First-principles data

stibiotantalite (TaSbO4) by r2SCAN -> CBM effective mass 1.40 mₑ
KBa3TaO6 (space group R-3c) by r2SCAN -> CBM effective mass 1.30 mₑ
Mn3F10 (space group P-1) by r2SCAN+U -> CBM effective mass 5.70 mₑ
NH4Fe(HPO3)2 (space group P6_3mc) by r2SCAN+U+rVV10 -> CBM effective mass 7.00 mₑ